According to PET-MAD (a learned potential), the Sb diffusion step along Si⁰–Si²⁺–O for entry 34 of Si(001)–SiO2 interface model A (Si–Si separation of 2.38 Å, Si–O–Si angle of 142 degrees) has a ΔE of the hop of -0.224 eV and a migration barrier of 0.364 eV.